Calculated properties

compound; space group; system; theory; remark; result; experiment
hexagonal HfC; #186; -; PBEsol; -; theoretical smallest direct gap 0.810 eV; -
monoclinic WGeSi; #6; -; PBE; -; density of states within about 0.4 eV of the Fermi level 0.210 states/eV per atom; -
tetragonal Co₃Pt₂Cu₃; #99; -3% biaxial strain parallel to (001), zero out-of-plane strain; LDA; -; "density of states within about 0.2 eV of the Fermi level 0.850 states/eV per atom; spin polarisation near the Fermi level -47.10 %; largest spin moment on one atom 1.538 μB"; -
wurtzite GaP; P63mc; -; AM05; -; hole mass (harmonic mean over directions) 0.241 m_e; GaP (F-43m): hole mass = 0.5 m_e (298 K)
monoclinic Ga₃Al₂InSb₆; #8; -; SCAN; -; density of states within about 0.4 eV of the Fermi level 0.377 states/eV per atom; -
InGaAs2; P3m1; on the lattice of InGaSb2; PBEsol+D3(BJ); without LO-TO splitting; top optical phonon 194 cm-1; -
MgLuIn3Zn3; P-4m2; -; PBEsol; -; energy of formation -0.16 eV/atom; -
K2Mn3HfF12; R-3m; -; PBE+U; -; net moment 0.28 μB/atom; -